Crystal; Functional; Valence-band edge of the film above that of the substrate [eV]; Conduction-band edge of the film above that of the substrate [eV]
tetragonal Cu2ZnSnSe4 (100)/tetragonal PbTiO3 (100); r2SCAN+rVV10 with HSE06 band edges; 0.184; -1.91
zircon-type TaBO4 (110)/cubic GaN (110); r2SCAN+rVV10 with HSE06 band edges; -1.80; 0.494